Simulation summary

As₂Te₂Se [R3̄m, rhombohedral], Cuᵢ by the study of a defect (r²SCAN+rVV10, against HSE06's band edges) -> E_f(defect) at EF = (EV + EC)/2 for the most favorable chemical potentials 0.92 eV, energy to form the interstitial from its elemental reservoir at a mid-gap Fermi level 0.68 eV
LiBiP₄O₁₂ [C2/c, monoclinic] by DFT-r2SCAN -> self-trapped hole level depth 2.73 eV, EST (hole) 1.021 eV
(210)-oriented ThWSn₂ surface [Pnma, orthorhombic] by r²SCAN+rVV10 -> surface energy σ 0.95 J/m2
ZnSn2O5 [Cmcm] by DFT-r2SCAN -> mean atomic volume 13.1 Å³ per atom
Pd4H [Pm-3m] by DFT-r2SCAN -> mean atomic volume 12.5 Å³ per atom
Mn₃TeO₆ (trimanganese tellurate) [R3̄, rhombohedral] by r²SCAN+U -> B0 130 GPa
Ag7SeS3 [Cm] by DFT-r2SCAN -> B0 41 GPa
Nb₃S₂ [I4/mmm, tetragonal] by rev-vdW-DF2 -> formation energy per atom -0.81 eV per atom
ThNiCu [Pmma] by DFT-r2SCAN -> modulus of rigidity (G) 18 GPa, elastic modulus (E) 52 GPa
La₄ZrN₄ [R3̄m, rhombohedral] by DFT-r2SCAN -> formation energy per atom -1.42 eV per atom
KPbF₅ [C2/c, monoclinic] by DFT-r2SCAN -> formation energy per atom -2.42 eV per atom
aluminate sodalite Ca₄Al₆O₁₂Te by G0W0@r²SCAN (with r²SCAN's spin-orbit coupling added) -> calculated smallest direct gap from G0W0 with spin-orbit coupling 5.30 eV, smallest vertical gap minus band gap by single-shot GW including spin-orbit effects 0.00 eV
Cu4Al7SiO16 [P2/m] by r²SCAN+U (remark: the magnetic order is undecided) -> net magnetic moment μ 0.11 μ_B/atom
Sr₂BN₂F [Pnma, orthorhombic] by DFT-HSE06 -> net magnetic moment μ 0.00 μ_B/atom
Cd₄ZnS₅ [R3m, rhombohedral] by G0W0 with spin-orbit coupling -> calculated band gap 2.45 eV
Rh₃Sb₂ [P6̄m2, hexagonal] by DFT-r2SCAN -> mass per unit volume 9.51 g cm⁻³, decomposition energy (negative if stable) 49 meV atom⁻¹, cohesive energy of the solid 4.68 eV per atom, D(EF) 0.40 per eV per atom